Computed values

crystal, case, theory, remark, result
BHOCH(CH2N(CH3)2)(CH3) adsorbed at the (111) facet of Cu, -, RPBE//rev-vdW-DF2, the same calculation in rev-vdW-DF2 missed its lab check, "formation energy referenced to gas-phase BH3, H2O, CH4, NH3 and H2 5.06 eV"
O interstitial at the coincidence-site-lattice interface between tetragonal MoSi2(110) and N-terminated TiN(111), "areal solute density 1/0.71 nm⁻², commensurate 4:9 surface cells, θ = 0.1°, ε(TiN) = 0.9%, 0.6%", GGA-PBEsol, "the same calculation in r2SCAN missed its lab check; an idealized interface, with no sites tried inside the TiN; the fracture surfaces are metastable", "Rice-Wang change in work of separation per solute atom, solute on the TiN fracture surface (negative if embrittling) 2.39 eV"
free-standing (100) slab of monoclinic (P21/c) ZrO2 with 6 cation layers, each surface carrying 1 added H2O per 28 Å², HSE06 on r²SCAN+rVV10 geometries, this method missed its lab check; sensitive to the arrangement of H; the k-mesh can miss a band edge, "IP (bulk VBM, average of both sides) 7.69 eV"
O(2×2)/Ru(0001) surface with hcp-site O at 1/4 ML coverage, "surface Ru atom (bonded to H and 9 Ru; 1.2 Å below the adsorbate-free surface's top heavy atom; one of 3 alike) beside intact adsorbed Al(NMe2)3, coverage = 0.99/nm2", PBEsol ΔSCF on r²SCAN+rVV10 geometries, "its lab check passed, but had no case like this", "Ru 3d5/2 BE (vs. EF, one-point calibration to experiment) 279.63 eV; XPS chemical shift of Ru 3d5/2 from the substrate component -0.36 eV"
"SiO2(101) (α-cristobalite, 4.9 single Si-OH/nm²)", "ordered monolayer of the silanetriol C11H24O3Si (O-H* + R-Si(OH)3 → O-Si(OH)2R* + H2O, R = undec-10-enyl)", BEEF-vdW on rev-vdW-DF2 geometries, this kind of calculation missed its lab check; the silanes aren't cross-linked, packing density with the lower energy per molecule (2.45 vs. 4.9) 2.45 molecules/nm²
IrH(PF3)/IrAl(110) with mixed Al/Ir termination, -, r²SCAN+rVV10//rev-vdW-DF2, the same calculation in rev-vdW-DF2 missed its lab check, "formation energy relative to Ir(s), HF(g), PH3(g) and H2(g) -2.98 eV"
MnP-type platinum monogermanide, r2SCAN-optimized geometry with lattice parameters b < a < c, GGA-PBEsol, -, Fermi velocity averaged over the Fermi surface 7.16 ×10⁵ m/s
atomic oxygen on the bare TiC(100) surface, adsorbate loading of 0.82 per nm², RPBE, the same calculation in r2SCAN+rVV10 missed its lab check, binding energy to the surface (negative if bound) -5.04 eV; adsorption energy referenced to half a gas-phase O2 molecule -2.14 eV
dissociation of Mo(HCl)(NH)Cl2* into Mo(NH)Cl2* and HCl* on Mo/N-terminated β-Mo2N(001), -, optB88-vdW//rev-vdW-DF2, the same calculation in rev-vdW-DF2 missed its lab check, barrier height from the adsorbed reactant to the transition state 0.22 eV
amorphous Al2O3 on amorphous SiO2, O atom (bonded to 1 Si at 1.61 Å and 1 Al at 1.72 Å with an angle of 122°; 4.0 Å from the defect's centre; 0.8 Å into the amorphous SiO2 from the interface) at interstitial H (charge -1; 0.3 Å into the amorphous SiO2 from the interface) in a stack, r²SCAN ΔSCF on HSE06 geometries, atoms' shifts narrowly missed their lab check; one small model of the interface; includes a wider rearrangement of the stack; atoms move off their sites; not converged with the cell's size, defect-induced shift in the O 1s binding energy of the same atom -1.34 eV
iron–cobalt neutral-atom pair in isolation, "lowest-energy electronic solution found, head-on encounter, energy as ECM", scalar-relativistic Hartree-Fock, not checked against measurements, internuclear separation at closest approach for E = 3 eV 1.974 Å; internuclear separation at closest approach for E = 10 eV 1.549 Å; internuclear separation at closest approach for E = 30 eV 1.226 Å; internuclear separation at closest approach for E = 100 eV 0.923 Å; internuclear separation at closest approach for E = 300 eV 0.710 Å; internuclear separation at closest approach for E = 1000 eV 0.518 Å
monoclinic (P21/c) HfO2 with Al on 12.5% of the cation sites and Ta on 12.5% of the cation sites, "stress-free, one quasi-random Hf24Al4Ta4O64 cell", r²SCAN+rVV10, -, ECN of O 3.2; average bond length of O 2.081 Å